rev-vdW-DF2 run on SiCl₂/Si-terminated Mo₃Si(110) with an C precoverage of 8.9 nm⁻², 1.35 nm² cell (remark: the surface itself rearranges; an adsorbed state may be short-lived; may include a further rebuilding of the surface) finished: shortest adsorbate-to-substrate Cl–Mo bond distance = 2.63 angstrom, nearest-neighbour distance from adsorbate Si to surface Si = 2.39 angstrom, shortest adsorbate-to-substrate Si–Mo bond distance = 2.53 angstrom, max. Cl-Si bond length (adsorbate) = 2.22 angstrom